Computed values

An O atom (neighbours In at 2.23 Å (which has 6 O), In at 2.24 Å (6 O), In at 2.25 Å (6 O)) in In2O3 in the amorphous state (pristine structure from quench run 4, 1 eV line broadening, absolute energy scale set by the measured peak of ZnO) was studied in LAK with a full core hole on r2SCAN geometries (remark: such values missed their lab check; a learned potential made the glass), where its onset of the O K-edge absorption (where the cross-section reaches 0.25 Mb) equals 530.92 eV, its centroid of the O K-edge absorption (over 528 to 548 eV) equals 537.59 eV, its peak energy of the O K-edge absorption (1st of 4 peaks) equals 532.4 eV, its peak energy of the O K-edge absorption (2nd of 4 peaks) equals 536.1 eV, its peak energy of the O K-edge absorption (3rd of 4 peaks) equals 538.1 eV and its peak energy of the O K-edge absorption (4th of 4 peaks) equals 544.4 eV.
Within r2SCAN with half a core hole, an O atom (neighbours Ga at 1.85 Å (which has 4 O), Zn at 2.01 Å (3 O), In at 2.06 Å (4 O)) in amorphous InGaZnO4 with a low mass density of 4.75 g cm⁻³ (pristine structure from quench run 2, 1 eV line broadening, absolute energy scale set by the measured peak of ZnO) (remark: such values missed their lab check; a learned potential made the glass) is found to have an onset of the O K-edge absorption (where the cross-section reaches 0.25 Mb) of 531.56 eV, a centroid of the O K-edge absorption (over 528 to 548 eV) of 538.64 eV, a peak energy of the O K-edge absorption (1st of 2 peaks) of 535.1 eV and a peak energy of the O K-edge absorption (2nd of 2 peaks) of 537.5 eV.
An O atom (neighbours Ga at 1.84 Å (which has 4 O), Zn at 1.93 Å (4 O), Zn at 1.97 Å (4 O), Zn at 2.39 Å (5 O)) in amorphous In-Ga-Zn-O (In:Ga:Zn = 1:3:6) (pristine structure from quench run 1, 1 eV line broadening, absolute energy scale set by the measured peak of ZnO) was studied in r2SCAN with a full core hole (remark: such values missed their lab check; a learned potential made the glass), where its onset of the O K-edge absorption (where the cross-section reaches 0.25 Mb) equals 532.55 eV, its centroid of the O K-edge absorption (over 528 to 548 eV) equals 538.51 eV, its peak energy of the O K-edge absorption (1st of 2 peaks) equals 534.7 eV and its peak energy of the O K-edge absorption (2nd of 2 peaks) equals 538.0 eV.
Within r2SCAN with half a core hole, an O atom (neighbours Zn at 2.02 Å (which has 4 O), In at 2.15 Å (5 O), In at 2.15 Å (6 O), In at 2.17 Å (5 O)) in amorphous In-Ga-Zn-O (In:Ga:Zn = 1:1:2) (pristine structure from quench run 2, 1 eV line broadening, absolute energy scale set by the measured peak of ZnO) (remark: such values missed their lab check; a learned potential made the glass) is found to have an onset of the O K-edge absorption (where the cross-section reaches 0.25 Mb) of 531.63 eV, a centroid of the O K-edge absorption (over 528 to 548 eV) of 538.64 eV, a peak energy of the O K-edge absorption (1st of 4 peaks) of 533.6 eV, a peak energy of the O K-edge absorption (2nd of 4 peaks) of 536.8 eV, a peak energy of the O K-edge absorption (3rd of 4 peaks) of 539.1 eV and a peak energy of the O K-edge absorption (4th of 4 peaks) of 546.5 eV.
An O atom (neighbours Zn at 1.94 Å (which has 4 O), Ga at 1.96 Å (5 O), Zn at 2.03 Å (6 O), Zn at 2.07 Å (5 O)) in amorphous In-Ga-Zn oxide (In:Ga:Zn = 2:1:2) (defect-free, quenched sample 3, 1 eV broadening, energy scale calibrated to ZnO's measured peak) was studied in r2SCAN with half a core hole (remark: such values missed their lab check; a learned potential made the glass), where its onset of the O K-edge absorption (where the cross-section reaches 0.25 Mb) equals 532.38 eV, its centroid of the O K-edge absorption (over 528 to 548 eV) equals 539.00 eV, its peak energy of the O K-edge absorption (1st of 2 peaks) equals 534.9 eV and its peak energy of the O K-edge absorption (2nd of 2 peaks) equals 539.7 eV.
An O atom (neighbours Ga at 1.86 Å (which has 3 O), Ga at 1.94 Å (5 O), In at 2.07 Å (7 O); 3.32 Å from the defect) at an O vacancy (charge 0; the missing O was bonded to 1 In and 2 Ga; nearest metals Ga at 1.6 Å, In at 1.6 Å, Ga at 2.7 Å, Ga at 3.0 Å and In at 3.2 Å) in amorphous In-Ga oxide (In:Ga = 1:1) (1 eV broadening, energy scale calibrated to ZnO's measured peak) was studied in r2SCAN with half a core hole (remark: such values missed their lab check; a learned potential made the glass), where its onset of the O K-edge absorption (where the cross-section reaches 0.25 Mb) equals 531.81 eV, its centroid of the O K-edge absorption (over 528 to 548 eV) equals 539.32 eV, its peak energy of the O K-edge absorption (1st of 3 peaks) equals 534.0 eV, its peak energy of the O K-edge absorption (2nd of 3 peaks) equals 536.5 eV and its peak energy of the O K-edge absorption (3rd of 3 peaks) equals 540.5 eV.
An O atom (neighbours Zn at 2.05 Å (which has 4 O), In at 2.08 Å (5 O), In at 2.17 Å (6 O), In at 2.18 Å (6 O)) in amorphous In-Ga-Zn-O (In:Ga:Zn = 5:1:6) (pristine structure from quench run 1, 1 eV line broadening, absolute energy scale set by the measured peak of ZnO) was studied in r2SCAN with half a core hole (remark: such values missed their lab check; a learned potential made the glass), where its onset of the O K-edge absorption (where the cross-section reaches 0.25 Mb) equals 531.42 eV, its centroid of the O K-edge absorption (over 528 to 548 eV) equals 538.52 eV, its peak energy of the O K-edge absorption (1st of 2 peaks) equals 534.2 eV and its peak energy of the O K-edge absorption (2nd of 2 peaks) equals 537.5 eV.
An O atom (neighbours Ga at 1.85 Å (which has 4 O), In at 2.19 Å (6 O), In at 2.28 Å (6 O), In at 2.36 Å (6 O)) in amorphous In-Ga-Zn-O (In:Ga:Zn = 3:1:2) (pristine structure from quench run 3, 1 eV line broadening, absolute energy scale set by the measured peak of ZnO) was studied in LAK with a full core hole on r2SCAN geometries (remark: such values missed their lab check; a learned potential made the glass), where its onset of the O K-edge absorption (where the cross-section reaches 0.25 Mb) equals 531.95 eV, its centroid of the O K-edge absorption (over 528 to 548 eV) equals 538.41 eV, its peak energy of the O K-edge absorption (1st of 3 peaks) equals 533.7 eV, its peak energy of the O K-edge absorption (2nd of 3 peaks) equals 537.1 eV and its peak energy of the O K-edge absorption (3rd of 3 peaks) equals 540.3 eV.
An O atom (neighbours Ga at 1.93 Å (which has 4 O), Ga at 1.94 Å (4 O), Ga at 2.07 Å (5 O), Ga at 2.30 Å (5 O)) in Ga2O3 in the amorphous state (pristine structure from quench run 1, 1 eV line broadening, absolute energy scale set by the measured peak of ZnO) was studied in LAK with a full core hole on r2SCAN geometries (remark: such values missed their lab check; a learned potential made the glass), where its onset of the O K-edge absorption (where the cross-section reaches 0.25 Mb) equals 532.98 eV, its centroid of the O K-edge absorption (over 528 to 548 eV) equals 538.33 eV, its peak energy of the O K-edge absorption (1st of 2 peaks) equals 534.4 eV and its peak energy of the O K-edge absorption (2nd of 2 peaks) equals 538.9 eV.
Within LAK with a full core hole on r2SCAN geometries, an O atom (of a hydroxyl; neighbours In at 2.11 Å (which has 6 O), In at 2.13 Å (6 O); H at 0.973 Å; 0.97 Å from the defect) at interstitial H (charge +1; as a hydroxyl; nearest metals In at 2.6 Å, In at 2.6 Å, Ga at 2.7 Å, In at 3.1 Å and Zn at 3.2 Å) in amorphous In-Ga-Zn-O (In:Ga:Zn = 10:1:1) (broadening of 1 eV, energy axis shifted so the ZnO peak matches experiment) (remark: such values missed their lab check; a learned potential made the glass) is found to have an onset of the O K-edge absorption (where the cross-section reaches 0.25 Mb) of 533.65 eV, a centroid of the O K-edge absorption (over 528 to 548 eV) of 539.08 eV, a peak energy of the O K-edge absorption (1st of 2 peaks) of 535.7 eV and a peak energy of the O K-edge absorption (2nd of 2 peaks) of 544.0 eV.
Within r2SCAN with a full core hole, an O atom (neighbours Ga at 1.81 Å (which has 4 O), Zn at 1.94 Å (4 O), Ga at 1.98 Å (4 O); 2.94 Å from the defect) at an O vacancy (charge 0; the missing O was bonded to 1 In, 1 Ga and 2 Zn; nearest metals Ga at 1.6 Å, Zn at 1.7 Å, In at 2.4 Å, Zn at 2.6 Å and Zn at 3.3 Å) in amorphous In-Ga-Zn-O (In:Ga:Zn = 1:1:4) (broadening of 1 eV, energy axis shifted so the ZnO peak matches experiment) (remark: such values missed their lab check; a learned potential made the glass) is found to have an onset of the O K-edge absorption (where the cross-section reaches 0.25 Mb) of 531.89 eV, a centroid of the O K-edge absorption (over 528 to 548 eV) of 538.83 eV, a peak energy of the O K-edge absorption (1st of 3 peaks) of 533.9 eV, a peak energy of the O K-edge absorption (2nd of 3 peaks) of 537.4 eV and a peak energy of the O K-edge absorption (3rd of 3 peaks) of 545.6 eV.
Within r2SCAN with half a core hole, an O atom (neighbours Ga at 1.79 Å (which has 4 O), Zn at 2.03 Å (4 O), In at 2.06 Å (5 O); 2.32 Å from the defect) at an O vacancy (charge +2; the missing O was bonded to 2 In, 1 Ga and 1 Zn; nearest metals Ga at 2.1 Å, In at 2.4 Å, In at 2.5 Å, Zn at 2.7 Å and In at 3.0 Å) in amorphous In-Ga-Zn oxide (In:Ga:Zn = 4:2:3) (1 eV broadening, energy scale calibrated to ZnO's measured peak) (remark: such values missed their lab check; a learned potential made the glass) is found to have an onset of the O K-edge absorption (where the cross-section reaches 0.25 Mb) of 531.85 eV, a centroid of the O K-edge absorption (over 528 to 548 eV) of 538.75 eV, a peak energy of the O K-edge absorption (1st of 2 peaks) of 535.3 eV and a peak energy of the O K-edge absorption (2nd of 2 peaks) of 543.3 eV.